Computed values

crystal & case & theory & remark & result \\
\hline
amorphous HfO2 with 6.7 OH per nm² & (cyclopentadienyl)tris(dimethylamido)zirconium adsorbed on a full inhibitor layer of butanethiol (bound by BuSH + OH* → C4H9S* + H2O; 3.3 per nm²), less one molecule per cell,, 1.19 nm² cell & transition-state theory on r2SCAN+rVV10 & not checked against measurements; one patch of a glass that a learned potential made; with estimated vibrations & Arrhenius activation energy Ea,des for desorption of the intact molecule, T = 250 °C 0.90 eV; log10 of the pre-exponential for desorption of the adsorbed molecule without reaction, in s⁻¹, at 250 °C 19.0; log10 of the rate constant for non-dissociative desorption in s⁻¹ at 150 °C 8.3; log10 of the rate constant for non-dissociative desorption in s⁻¹ at 250 °C 10.4; log10 of the rate constant for non-dissociative desorption in s⁻¹ at 350 °C 11.7 \\
α-cristobalite SiO2(101) with 4.9 Cl per nm² & reaction MoCl5 → MoCl4(Cl)* + Cl* (in which the surface's Si-Cl bond parts, with what it took from the surface in brackets), 1.63 nm² cell & r2SCAN+rVV10 & this method missed its lab check on barriers & Ea from the adsorbed state 1.39 eV; transition-state energy referenced to the reactants at infinite separation 1.00 eV \\
Ru(0001) with 1 ML of H in fcc hollow sites & reaction Hf(MeCp)2Me(OMe) → Hf(MeCp)2(OMe)* + Me* (Hf(MeCp)2Me(OMe) = methoxo(methyl)bis(methylcyclopentadienyl)hafnium), 1.01 nm² cell & RPBE//r2SCAN+rVV10 & r2SCAN+rVV10 missed its lab check on barriers; crowded by its periodic images; from a constrained structure, not a true saddle & Ea from the adsorbed state 1.77 eV \\
pristine W(110) & reaction [C2H5S]* + Hf(NMe2)4 → NMe2* + [C2H5S]Hf(NMe2)3 (Hf(NMe2)4 = tetrakis(dimethylamido)hafnium) at a full inhibitor layer of diethyl disulfide (bound by Et2S2 → 2 C2H5S*; 2.7 per nm²), less one molecule per cell,, 1.48 nm² cell & optB88-vdW//r2SCAN+rVV10 & not checked against measurements; an unconfirmed saddle & transition-state energy referenced to the reactants at infinite separation -0.16 eV; Ea from the adsorbed state 0.97 eV \\
disordered RuO2 layer on Ru(0001), with 3.8 OH per nm² (a model of ruthenium's native oxide) & reaction Mo(NMe2)4 → C8H23MoN4* + H* (by C-H scission; Mo(NMe2)4 = tetrakis(dimethylamido)molybdenum), 1.57 nm² cell & RPBE//r2SCAN+rVV10 & r2SCAN+rVV10 missed its lab check on barriers; its electronic state is in doubt; one patch of a glass that a learned potential made & transition-state energy referenced to the reactants at infinite separation 0.59 eV \\
pristine Co(0001) & reaction C5H14NSi* → CH3* + C4H11NSi* at a full inhibitor layer of (dimethylamino)trimethylsilane (bound by SiMe3(NMe2) → SiC5H14N* + ½ H2; 2.0 per nm²), 1.47 nm² cell & transition-state theory on rev-vdW-DF2//r2SCAN+rVV10 & r2SCAN+rVV10 missed its lab check on layers' densities and losses; with estimated vibrations & forward activation energy from the Arrhenius equation at 250 °C 0.89 eV; log10(kf/s⁻¹) at 250 °C 3.9; log10 of the forward turnover frequency in s⁻¹ at 250 °C, neglecting the reverse reaction 3.9 \\
clean (100) surface of TiN & reaction Ru(EtCp)(NC4H4) → C11H12NRu* + H* (by C-H scission, with the H going to the surface's N; Ru(EtCp)(NC4H4) = (ethylcyclopentadienyl)(pyrrolyl)ruthenium), 1.16 nm² cell, gas at 10 Pa & transition-state theory on rev-vdW-DF2//r2SCAN+rVV10 & this method missed its lab check on sticking probabilities; a lower, reacted state exists; crowded by its periodic images; with estimated vibrations & log10 of the rate constant from the adsorbed state in s⁻¹ at 250 °C 4.8 \\
pristine Cu(111) & reaction AlH3(NMe3) → AlH3* + NMe3* (AlH3(NMe3) = trihydrido(trimethylamine)aluminium) at a full inhibitor layer of butanethiol (bound by BuSH → C4H9S* + ½ H2; 6.1 per nm²), 1.48 nm² cell & r2SCAN+rVV10 & an unconfirmed saddle; includes a rearrangement of the surface; other bonds change too; the inhibitors move aside, over an unknown barrier & TS bond length of the reacting Al–N pair 2.52 Å; TS bond length of the reacting Al–Cu pair 3.54 Å; TS bond length of the reacting N–Cu pair 5.00 Å \\
Si(100)-(2×1), with one H on each dimer atom, carrying the product of MoOCl4 → MoOCl3* + Cl* (opening one of the surface's Si-Si bonds) & reaction MoCl3(μ-O)* + H2 → MoHCl2(μ-O)* + HCl, 1.18 nm² cell & optB88-vdW//r2SCAN+rVV10 & not checked against measurements; the precursor's own reaction is doubtful & ΔEr for non-interacting reactants going to non-interacting products 1.00 eV \\
bare C54-TiSi2(001) & H2 adsorbed on a full inhibitor layer of trimethoxy(propyl)silane (bound by Si(nPr)(OMe)3 → SiC5H13O2* + CH3O*; 1.3 per nm²), 1.57 nm² cell & transition-state theory on optB88-vdW//r2SCAN+rVV10 & r2SCAN+rVV10 missed its lab check on layers' densities and losses; the slab has a lower form & Arrhenius activation energy Ea,des for desorption of the intact molecule, T = 250 °C 0.26 eV; log10 of the rate constant for non-dissociative desorption in s⁻¹ at 150 °C 11.7; log10 of the rate constant for non-dissociative desorption in s⁻¹ at 250 °C 12.3; log10 of the rate constant for non-dissociative desorption in s⁻¹ at 350 °C 12.7; log10 of the rate constant for non-dissociative desorption in s⁻¹ at 450 °C 12.9 \\
amorphous MoO3 with 4.1 OH per nm² (a model of molybdenum's native oxide), carrying the product of O-H* + MoO2(acac)2 → O-MoO2(acac)* + Hacac & H2 adsorbed, 1.46 nm² cell, gas at 10 Pa & transition-state theory on HSE06-D3(BJ)//r2SCAN+rVV10 & not checked against measurements; one patch of a glass that a learned potential made; the precursor's own reaction is doubtful & common logarithm of the fraction of sites occupied by the intact molecule at equilibrium at 250 °C, disregarding reactions -6.9 \\
hydrogen-passivated Si0.5Ge0.5(100)-(2×1) surface with a single H on every dimer atom & (cyclopentadienyl)tris(dimethylamido)hafnium adsorbed, 1.22 nm² cell & transition-state theory on HSE06-D3(BJ)//r2SCAN+rVV10 & not checked against measurements; one random arrangement of the alloy & log10 of the rate constant for non-dissociative desorption in s⁻¹ at 150 °C 10.3; log10 of the rate constant for non-dissociative desorption in s⁻¹ at 250 °C 12.0; log10 of the rate constant for non-dissociative desorption in s⁻¹ at 350 °C 13.1 \\
NH2/NH-terminated amorphous Si3N4 (4.3 NH2/nm², 4.3 NH/nm²) & bis(hexafluoroacetylacetonato)copper adsorbed, 2.33 nm² cell & transition-state theory on r2SCAN+rVV10 & not checked against measurements; a lower, reacted state exists; one patch of a glass that a learned potential made; the slab has a lower form & Arrhenius activation energy Ea,des for desorption of the intact molecule, T = 250 °C 1.61 eV; log10 of the pre-exponential for desorption of the adsorbed molecule without reaction, in s⁻¹, at 250 °C 18.9; log10 of the rate constant for non-dissociative desorption in s⁻¹ at 150 °C -0.3; log10 of the rate constant for non-dissociative desorption in s⁻¹ at 250 °C 3.4; log10 of the rate constant for non-dissociative desorption in s⁻¹ at 350 °C 5.9; log10 of the rate constant for non-dissociative desorption in s⁻¹ at 450 °C 7.6 \\
a-Al2O3 (F coverage: 7.2 nm⁻²) & tetrakis(ethylmethylamido)hafnium adsorbed, 2.22 nm² cell, gas at 10 Pa & transition-state theory on HSE06-D3(BJ)//r2SCAN+rVV10 & not checked against measurements; includes a rearrangement of the surface; one patch of a glass that a learned potential made; the slab has a lower form & common logarithm of the fraction of sites occupied by the intact molecule at equilibrium at 250 °C, disregarding reactions 0.0 \\
pristine Mo(110) & tris(tert-butoxy)(hydroxy)silane adsorbed on a full inhibitor layer of (dimethylamino)trimethylsilane (bound by SiMe3(NMe2) → SiC5H14N* + ½ H2; 2.0 per nm²), less one molecule per cell,, 1.54 nm² cell, gas at 10 Pa & transition-state theory on optB88-vdW//r2SCAN+rVV10 & not checked against measurements; with estimated vibrations & common logarithm of the fraction of sites occupied by the intact molecule at equilibrium at 250 °C, disregarding reactions -1.7 \\